Simulation summary

r2SCAN+rVV10 predicts that a C atom (in C8H25N4Sn; bonded to 3 H and N; one of 8 alike) of reacted Sn(NMe2)4 (turned into C8H25N4Sn (with H from the slab, on Ga and O)) on amorphous InGaZnO4 with 6.9 OH per nm² (coverage 0.86 per nm²) (remark: one small patch, and a learned potential made the glass; the surface is metastable, as it has a lower form; other products may be lower) has a length of the C–H bond of 1.09 Å, a length of the C–N bond of 1.48 Å and a height relative to the topmost heavy atom of the surface before adsorption of 1.7 Å.
PBEsol ΔSCF on HSE06 geometries gives a Si atom (bonded to 4 N at 1.65 to 1.85 Å; 5.1 Å into the amorphous Si3N4 from the interface at the metal face (0001) of Al0.25Ga0.75N) in a stack of Si3N4 on polar Al0.25Ga0.75N surfaces (remark: atoms' shifts narrowly missed their lab check; one small model of the interface; the frozen core made Si's shifts 12% too large in test molecules) a core-level shift (CLS) of Si 2p from its mean binding energy at interior sites of the amorphous Si3N4 of 0.27 eV, a ΔEB(Si 2p, initial state) relative to the amorphous Si3N4 interior mean of 0.35 eV and an electronic relaxation contribution to the Si 2p BE shift from the average over interior silicon atoms of the amorphous Si3N4 of -0.08 eV.
HISS gives an O vacancy with added H near the interface of amorphous Al2O3 on amorphous In3GaZn2O8 (0.4 Å into the amorphous Al2O3 from interface 2) (remark: one site in one model; includes a wider rearrangement of the stack; not checked against measurements) a binding energy of H relative to a free H atom (positive if bound), charge state +1 before and after binding of 3.60 eV.
CCSD(T)//ωB97X-D3(BJ) predicts that e + MoSF3 → S + MoF3+ + 2e (dissociative ionization, gas phase) (remark: not checked against measurements; some of this molecule's thresholds have a large triples correction) has a thermochemical reaction threshold ΔE(0 K) of 13.42 eV.
r2SCAN+rVV10 gives the etch step *Al + *OH + HCl(g) + H2O(g) → *Al-Cl + H2O(g) + H2O(g) (HCl turning OH into H2O, with H2O as the proton's relay) on hydroxylated α-Al2O3(0001), with 15.3 bridging OH per nm² (1.37 nm² cell) a product-state length of the new Al-Cl bond of 2.43 Å.
DFT (PBEsol) gives the band of the N-H stretch of NH bonded to two Si (the lower in wavenumber of 2 such; one mode per cell) at the reacting site after the step N-H* + Hf(OMe)4 → N-Hf(OMe)3* + MeOH on β-Si3N4(0001) with 6.0 NH2 and 6.0 NH per nm² (1.5 nm² cell) (remark: not checked against measurements; the product may have lower forms) a per-cell infrared absorption intensity for light polarized normal to the surface of 9.3 km/mol.
DFT (r2SCAN) gives the F_O defect in a-In-Ga-Zn-O with a cation ratio of In:Ga:Zn = 2:1:3 (charge -1, as a fluoride ion, with two electrons trapped near it, with F bonded to In at 2.17 Å, In at 2.20 Å, In at 2.37 Å) (remark: a learned potential made the glass; in a larger cell the conduction band may take its electrons) an ω_max of the defect (harmonic, host fixed) of 428 1/cm and a QTAIM charge of that F atom of -0.82 e.
transition-state theory on r2SCAN+rVV10 predicts that the reaction GeH3* + H* → GeH2* + H2(g) (elimination from an adsorbed fragment; the group's H leaves with the other site's H) at two neighbouring atoms of a step's edge (Si-GeH3 and Si-H) on otherwise H-terminated Si(001)-(2×1) with nonrebonded SB steps (4.73 nm² slab cell) (remark: not checked against measurements) has a log10(k/s⁻¹) at 400 °C of -2.0, a log10(k/s⁻¹) at 600 °C of 1.9, a log10(k/s⁻¹) at 800 °C of 4.4 and a log10(k/s⁻¹) at 1000 °C of 6.1.